amorphous phase of InGaZnO4 (270 K/ps quench), Ga atom (bonded to 5 O at 1.89 to 1.99 Å), defect-free, quenched sample 4 | DFT-r2SCAN (remark: such values missed their lab check; a learned potential made the glass) | ⁷¹Ga NMR quadrupolar coupling parameter C_Q: 14.5 MHz | asymmetry parameter η of the electric field gradient tensor: 0.49